Simulation summary

Calculations on Al4Zr5(10-10) [P63/mcm] with r²SCAN yield a specific surface energy of 1.8 J/m2.

With GGA-PBE, we obtain for YRh2 [Fd-3m] a calculated density of 9.11 g/cm3, an energy relative to the most stable decomposition products of -84 meV per atom, an E_coh of 5.95 eV/atom and a D(E_F) of 0.51 per eV per atom.

Calculations on CoP2 [P21/c] with r²SCAN yield a ΔH_f of -0.5 eV/atom.

With GGA-PBE, we obtain for Rh on Rh(100), at 500 K and 0.02 ML/s a terrace diffusion barrier of 0.912 eV and a total barrier for downward step crossing of 1.21 eV.

With GGA-PBE, we obtain for Pb4RhCs [P4/nbm] a calculated density of 8.27 g/cm3, an energy relative to the most stable decomposition products of -14 meV per atom, an E_coh of 3.19 eV/atom and a D(E_F) of 0.28 per eV per atom.

Calculations on Tl2Ni4As3 [R3m] with r²SCAN yield a magnetic moment of 0.0 Bohr magnetons per atom.

With r2SCAN+rVV10, we obtain for SnSr2P2 [Pnma] a calculated VBM–CBM gap of 0.9 eV.

Calculations on BaIn2SiTe6 [I422] with r2SCAN+rVV10 yield a calculated VBM–CBM gap of 1.0 eV.

With r²SCAN, we obtain for TlAgPd2Ra2 [Cm] a calculated density of 9.18 g/cm3, an energy relative to the most stable decomposition products of 24 meV per atom, an E_coh of 3.08 eV/atom and a D(E_F) of 0.58 per eV per atom.

With PBE bands corrected to HSE06 with PBE electron-phonon scattering, in energy-diffusion and device equations, we obtain for a 5 µm thick, 1.2×10¹⁶ cm⁻³ doped wurtzite AlGaN2 drift region a BV of 1530 V and a peak E-field at breakdown of 3.68 MV/cm.

With r2SCAN+D4, we obtain for PaON [P4/nmm] a magnetic moment of 0.0 Bohr magnetons per atom.

With r2SCAN+rVV10, we obtain for CuSe3Br [Pmna] a calculated density of 5.07 g/cm3, an energy relative to the most stable decomposition products of 13 meV per atom and an E_coh of 2.92 eV/atom.